DFT results

Within r2SCAN+rVV10//rev-vdW-DF2, Ti(N(CH3)2)2Cl2 adsorbed on Al-terminated Al3Ti(110) precovered with 5.0 C2H5 per nm² (surface cell area 1.4 nm²) (remark: the same calculation in rev-vdW-DF2 missed its lab check on clean surfaces; it binds differently on the clean surface) is found to have a shift in adsorption energy vs. the clean surface (positive if weaker) of 1.75 eV.
Within optB88-vdW//rev-vdW-DF2, Rh(C2H4)2(acac) adsorbed on Rh(111) precovered with 5.1 C2H5 per nm² (1.57 nm² cell, acac: acetylacetonate) (remark: the same calculation in rev-vdW-DF2 missed its lab check on clean surfaces; it may split as it lands; it binds differently on the clean surface) is found to have a shift in adsorption energy vs. the clean surface (positive if weaker) of 1.52 eV.
Within r2SCAN+rVV10//rev-vdW-DF2, SiH₂ on IrSi(011) (axes b < a < c), Si termination, precovered with 15.3 Si per nm² (surface cell area 1.57 nm²) (remark: the same calculation in rev-vdW-DF2 missed its lab check on clean surfaces; the surface itself rearranges; an adsorbed state may be short-lived; the layer is metastable) is found to have a shift in adsorption energy vs. the clean surface (positive if weaker) of 0.69 eV.
NbF₅ adsorbed on the Si-terminated (101̄2) face of NbSi₂ after preadsorption of 6.5 CH₃ species per nm² (surface cell area 1.53 nm²) was studied in rev-vdW-DF2 (remark: this method missed its lab check on clean surfaces; the surface itself rearranges; an adsorbed state may be short-lived; a ligand has nearly left the adsorbed molecule; may include a further rebuilding of the surface; it binds differently on the clean surface), where its shift in adsorption energy vs. the clean surface (positive if weaker) equals 0.26 eV.